DFT results

MEAM (force field) gives L1₁-ordered PtCu(10-10) surface (t_film = 5.5 Å) a surface formation energy of 1.75 J/m².